DFT results

Task: estimate the r2SCAN+rVV10 result for LaAlTe2 (Pm).
Answer: hole eff. mass (b direction) 0.092 m_0, effective mass of holes at 4° to the bc-plane normal 0.33 m_0 and hole effective mass at 4 degrees from the crystallographic c direction 0.92 m_0

Task: estimate the r2SCAN result for Cs<sub>2</sub>Cu<sub>3</sub>SnF<sub>12</sub> (R-3m).
Answer: hole effective mass in the ab plane 9.5 m_0 and c-axis hole effective mass 3.8 m_0

Task: estimate the r2SCAN+U+rVV10 result for K<sub>2</sub>TiCl<sub>4</sub>F (P4/mmm).
Answer: hole effective mass in the ab plane 32 m_0

Task: estimate the r2SCAN+rVV10 result for C<sub>9</sub>H<sub>12</sub>N<sub>4</sub>S (P-1).
Answer: hole effective mass at 3 degrees from the crystallographic c direction 9.1 m_0

Q: What does r2SCAN+rVV10 give for C<sub>28</sub>H<sub>26</sub>N<sub>4</sub>O<sub>4</sub> (P-1)?
A: The m<sub>h</sub> at 11° to [100] is 5.8 m_0 and the hole mass 13° off the (010) normal is 26 m_0.

Q: What does r2SCAN give for GdReH<sub>9</sub> (P6<sub>3</sub>/mmc)?
A: The hole effective mass in the ab plane is 10 m_0 and the c-axis hole effective mass is 1.4 m_0.

Task: estimate the r2SCAN+U result for CaFeAmO4 (Cmc21).
Answer: c-axis hole effective mass 4.3 m_0, hole eff. mass (b direction) 6.6 m_0 and a-axis hole effective mass 10 m_0

Task: estimate the r2SCAN+U result for MnGeO3 (C2/c).
Answer: hole eff. mass (b direction) 2.4 m_0, effective mass of holes at 37° to the bc-plane normal 3.1 m_0 and hole effective mass at 37 degrees from the crystallographic c direction 8.0 m_0

Task: estimate the r2SCAN+U+rVV10 result for C<sub>2</sub>H<sub>12</sub>Fe<sub>2</sub>N<sub>2</sub>O<sub>10</sub>P<sub>2</sub> (P2<sub>1</sub>/c).
Answer: hole eff. mass (b direction) 4.5 m_0, effective mass of holes at 20° to the bc-plane normal 12 m_0 and hole effective mass at 20 degrees from the crystallographic c direction 27 m_0

Q: What does r2SCAN give for LuCrOS<sub>2</sub> (C2/m)?
A: The hole eff. mass (b direction) is 0.23 m_0, the effective mass of holes at 3° to the bc-plane normal is 0.35 m_0 and the hole effective mass at 3 degrees from the crystallographic c direction is 6.4 m_0.

Q: What does r2SCAN+rVV10 give for K2TcI4Br2 (C2/m)?
A: The hole eff. mass (b direction) is 0.62 m_0, the m<sub>h</sub> at 2° to the (001) plane normal is 0.67 m_0 and the m<sub>h</sub> at 2° to [100] is 7.3 m_0.

Q: What does r2SCAN give for Cs<sub>4</sub>PbMg<sub>3</sub>F<sub>12</sub> (R-3m)?
A: The hole effective mass in the ab plane is 3.8 m_0.